Computed values

Task: estimate the ωB97X-D3(BJ) result for the gas-phase insertion SnCl4 + SiF2 → Sn(SiClF2)Cl3.
Answer: entropy change from separated reactants to the transition state on the singlet potential energy surface at 298 K and 1 bar -154.6 J/(mol K) and zero-point energy correction to the activation enthalpy from separated reactants (singlet pathway) 3.4 kJ/mol

Task: estimate the ωB97X-D3(BJ) result for the gas-phase abstraction ZrF4 + SiH3 → ZrF3 + SiH3F.
Answer: Δ‡S at 298 K and 1 bar (doublet PES, referenced to separated reactants) -127.7 J/(mol K) and ZPE contribution to ΔH‡ relative to the separated reactants on the doublet surface 7.7 kJ/mol

Task: estimate the ωB97X-D3(BJ) result for the gas-phase silylation BCl3 + SiH2Cl2 → BCl2SiHCl2 + HCl.
Answer: entropy change from separated reactants to the transition state on the singlet potential energy surface at 298 K and 1 bar -156.7 J/(mol K) and zero-point energy correction to the activation enthalpy from separated reactants (singlet pathway) -5.1 kJ/mol

Q: What does ωB97X-D3(BJ) give for the gas-phase reaction Ru(cyclo[CHCHCHCHN])(EtCp) + Si(OH)(NH2)3 → Ru(cyclo[CHCHCHCHN])(OSi(NH2)3) + EtCpH (second reactant: a molecular model of a silanol on nitride; surface modeled: silicon nitride; EtCpH: 1-ethylcyclopentadiene) (remark: another of the model's groups binds in the highest saddle, which may lie too low)?
A: The entropy change from separated reactants to the transition state on the singlet potential energy surface at 298 K and 1 bar is -211.7 J/(mol K) and the zero-point energy correction to the activation enthalpy from separated reactants (singlet pathway) is -7.6 kJ/mol.

Q: What does ωB97X-D3(BJ) give for the gas-phase ligand exchange Si(CH3)3(N(CH3)2) + SiH2Cl2 → SiCl(CH3)2(N(CH3)2) + SiH2ClCH3?
A: The entropy change from separated reactants to the transition state on the singlet potential energy surface at 298 K and 1 bar is -191.1 J/(mol K) and the zero-point energy correction to the activation enthalpy from separated reactants (singlet pathway) is 9.1 kJ/mol.

Task: estimate the ωB97X-D3(BJ) result for the gas-phase reaction SiCl3(CH2CH2CH3) + SiH3OSiOSiH3 → SiCl(OSiH3)2(SiCl2(CH2CH2CH3)) (second reactant: a molecular model of a twofold Si, which is a silylene; surface modeled: silica).
Answer: entropy change from separated reactants to the transition state on the singlet potential energy surface at 298 K and 1 bar -187.2 J/(mol K) and zero-point energy correction to the activation enthalpy from separated reactants (singlet pathway) 2.4 kJ/mol

Q: What does ωB97X-D3(BJ) give for the metathesis reaction SiCl$_4$ + SiH$_3$N(CH$_3$)$_2$ → SiCl$_3$N(CH$_3$)$_2$ + SiH$_3$Cl in the gas phase?
A: The entropy change from separated reactants to the transition state on the singlet potential energy surface at 298 K and 1 bar is -195.1 J/(mol K) and the zero-point energy correction to the activation enthalpy from separated reactants (singlet pathway) is 10.6 kJ/mol.

Task: estimate the ωB97X-D3(BJ) result for the gas-phase protolysis Pt(MeCp)(CH3)3 + N2H4 → Pt(NH2NH)(MeCp)(CH3)2 + CH4.
Answer: entropy change from separated reactants to the transition state on the singlet potential energy surface at 298 K and 1 bar -190.2 J/(mol K) and zero-point energy correction to the activation enthalpy from separated reactants (singlet pathway) -9.1 kJ/mol

Q: What does ωB97X-D3(BJ) give for the gas-phase oxidative addition MoCp2 + Si2H6 → Mo(SiH3)2Cp2?
A: The entropy of activation at 298 K and 1 bar relative to the separated reactants on the triplet path is -176.7 J/(mol K) and the ZPE(TS) − ZPE(separated reactants) for the triplet channel is 8.7 kJ/mol.

Task: estimate the ωB97X-D3(BJ) result for the protolytic cleavage of a ligand from TiCl4 by (CH3)2NNH2 yielding Ti(CH3N(CH3)NH)Cl3 and HCl in the gas phase.
Answer: entropy change from separated reactants to the transition state on the singlet potential energy surface at 298 K and 1 bar -171.6 J/(mol K) and zero-point energy correction to the activation enthalpy from separated reactants (singlet pathway) -9.7 kJ/mol

Q: What does ωB97X-D3(BJ) give for the metathesis reaction BCl$_3$ + Si$_2$H$_6$ → BHCl$_2$ + SiH$_3$SiH$_2$Cl in the gas phase?
A: The entropy change from separated reactants to the transition state on the singlet potential energy surface at 298 K and 1 bar is -151.9 J/(mol K) and the zero-point energy correction to the activation enthalpy from separated reactants (singlet pathway) is 8.8 kJ/mol.

Task: estimate the ωB97X-D3(BJ) result for the gas-phase reaction Al(CH3)3 + SiF(OSiH3)3 → Al(CH3)2F + Si(CH3)(OSiH3)3 (second reactant: a molecular model of a fluoride; surface modeled: silica).
Answer: entropy change from separated reactants to the transition state on the singlet potential energy surface at 298 K and 1 bar -210.8 J/(mol K) and zero-point energy correction to the activation enthalpy from separated reactants (singlet pathway) 9.5 kJ/mol

Q: What does ωB97X-D3(BJ) give for the gas-phase reaction TaBr$_5$ + HI → TaBr$_4$I + HBr?
A: The entropy change from separated reactants to the transition state on the singlet potential energy surface at 298 K and 1 bar is -146.2 J/(mol K) and the zero-point energy correction to the activation enthalpy from separated reactants (singlet pathway) is -3.5 kJ/mol.

Q: What does ωB97X-D3(BJ) give for the gas-phase reaction BBr$_3$ + HCl → BBr$_2$Cl + HBr?
A: The entropy change from separated reactants to the transition state on the singlet potential energy surface at 298 K and 1 bar is -135.6 J/(mol K) and the zero-point energy correction to the activation enthalpy from separated reactants (singlet pathway) is -4.0 kJ/mol.

Q: What does ωB97X-D3(BJ) give for the metathesis reaction MoOCl$_3$ + SiH$_2$I$_2$ → MoOCl$_2$I + SiH$_2$ClI in the gas phase?
A: The Δ‡S at 298 K and 1 bar (doublet PES, referenced to separated reactants) is -200.5 J/(mol K) and the ZPE contribution to ΔH‡ relative to the separated reactants on the doublet surface is 4.7 kJ/mol.

Task: estimate the ωB97X-D3(BJ) result for the gas-phase reaction TaF$_5$ + HI → TaF$_4$I + HF.
Answer: entropy change from separated reactants to the transition state on the singlet potential energy surface at 298 K and 1 bar -140.0 J/(mol K) and zero-point energy correction to the activation enthalpy from separated reactants (singlet pathway) -0.2 kJ/mol